Simulation summary

CuNbSe2 (P63mc)
functional: GGA-PBEsol
density of states within about 0.4 eV of the Fermi level: 0.100 states/eV per atom

(10-10) GaNiF6 surface (R-3), 7.1 Å thick
functional: HSE
remark: doubtful: this k-mesh is coarse for a metal
electron affinity: 8.4 eV

BaMg2P2O8 (R-3)
functional: SevenNet-l3i5 (machine-learned potential)
formation energy: -2.7 eV per atom

CrPS4 (C2/m), sheet, 2 layers
functional: r2SCAN+rVV10
largest spin moment on one atom: 2.993 μB

Sn3PbBa4O12 (Im-3m), substitutional Cr impurity at the Sn site (Cr_Sn), 1 of 6 replaced
functional: r2SCANh
remark: doubtful: the run may have ended in a false, metastable or unconverged electronic or spin state
calculated widest gap near the Fermi level: 0.804 eV
calculated gap between filled and empty levels: 0.000 eV

Ga3CuP2Se2 (P-4m2), substitutional Si impurity at the P site (Si_P), Si doping level: 25%
functional: HSE
calculated widest gap near the Fermi level: 1.383 eV
calculated gap between filled and empty levels: 0.000 eV

(110) Zr8N3O2 surface (C2/m), 11.0 Å thick
functional: WC
density of states within about 0.2 eV of the Fermi level: 0.658 states/eV per atom

PtAu2Cu4 (I4/mmm), neutral Cu interstitial, 28-atom cell, from the pure elements
functional: PET-MAD-S 1.6 (machine-learned potential)
formation energy: -0.5 eV

AlGaCu4TiSc (P4/mmm), substitutional Ge impurity at the Al site (Ge_Al), 1 of 4 replaced
functional: r²SCAN
density of states within about 0.4 eV of the Fermi level: 0.296 states/eV per atom

(100) Ga2ZnTi5 surface (I4/mmm), 9.9 Å thick
functional: HISS
calculated band gap: 0.0 eV

Nb5WC3 (P3m1), Ta substituting for W, 1 in 4
functional: r²SCAN
substitution energy: -1.0 eV

Pd2NiAu (P4/mmm)
functional: GGA-PBEsol
bulk modulus: 197 GPa